compound	symmetry	functional	static dielectric constant
K₂CuGaF₆	C2/m	r2SCAN+D4	4.2